Calculated properties

r²SCAN+rVV10 predicts that barium-site strontium (Sr_Ba) (10-fold site) in Ba2 O9 V3 (space group #4) (1 out of 4) has a total spin moment m_s of the cell of 2 Bohr magnetons and a highest spin magnetic moment among all atomic sites of 0.766 Bohr magnetons.
DFT (LDA) gives sulfur-site arsenic (AsS) in Cu2 Mg1 S2 Se2 Si1 (space group #5) (1 out of 8) (remark: doubtful: it includes the strain energy of another functional's geometry) a substitution energy of 2.03 eV.
TASK gives an Ac1 Cs1 S1 Se1(11-20) slab (space group #160) (t_film = 8.9 Å) an ionization potential (IP) of 4.09 eV.
DFT-r2SCAN gives an Ag1 Au1 Ca6(100) slab (space group #139) (t_film = 10.4 Å) a work function φ of 2.83 eV.
DFT-r2SCAN gives Ga4 Ir1 La2 Mg1 Rh2 (space group #24) a mean nearest-neighbour (NN) distance of rhodium for a coordination number of 5 of 2.619 Å.
HSE12 predicts that a (001)-oriented slab of Ca1 Pd2 Sn1 (about 11 Å thick, orientation given in the ordered crystal's axes, with magnesium in place of the outermost calcium) has a calculated energy gap of 0.00 eV.
HSE12 predicts that the (001) surface of Fe2GeO5 (space group Cmcm) (14.2 Å film) (remark: doubtful: this k-mesh is coarse for a metal) has a CBM depth below vacuum of 5.86 eV.
DFT-r2SCAN predicts that the neutral tellurium vacancy (VTe) in ordered Ba₀.₅Sr₀.₅Te (space group #166) (supercell of 28 atoms) (remark: doubtful: the moment doesn't fit the electron count, so bands are partly filled on this k-mesh) has a total spin moment m_s of the cell of 0.750 Bohr magnetons and a highest spin magnetic moment among all atomic sites of 0.021 Bohr magnetons.